At the DFT (r2SCAN) level, the point defect Bi_Ge in copper germanium telluride in Cc (1 in 6) shows a N(E) within ~0.4 eV of EF of 0.275 states/eV per atom. According to DFT (r2SCAN), Co3AuSn2 in P-3m1 has a unit-cell parameter a of 4.350 angstrom, a c of 5.402 angstrom, a crystal density of 11.47 g/cm^3, a mean nearest-neighbour (NN) spacing of 2.620 angstrom and a minimum atomic pair distance r_min of 2.580 angstrom. According to r2SCAN+SOC, TaMo2 in Fd-3m has a N(E) within ~0.4 eV of EF of 0.863 states/eV per atom. At the DFT (r2SCAN) level, the neutral point defect In_Al in InAlPSb in P21/m (32-atom cell, from the pure elements) shows a formation energy E_f of 0.53 eV. At the HLE16 level, the KIn2ClBr2 (110) surface in I4/mmm (6.4 Å film) shows an ionization potential of 5.80 eV. According to SevenNet-l3i5 (machine-learned potential), the Ba3Ti2O6 (101) surface in I4/mmm (11.7 Å film) has a surface formation energy of 0.55 J m-2. According to mBEEF, KTlCl2 in R3m (remark: doubtful) has a hole conductivity effective mass (directional harmonic mean) of 1.817 m_0. At the HSEsol level, Mg2HgZnSe4 in I-42m shows an average volume per atom of 25.5 A^3/atom.